First-principles data

Crystal, System, Functional, Remark, Total energy referenced to the bulk rutile structure (space group P42/mnm) [meV per cation], Bulk energy difference ΔE (parent crystal minus P42/mnm rutile) [meV per cation]
a free-standing (001) film of 6 cation layers cut from anatase (I41/amd) TiO2, "in-plane lattice relaxed, with areas as cut, bare", r2SCAN+rVV10, not checked against measurements; these methods wrongly put other TiO2 phases below rutile, 321.2, -4.3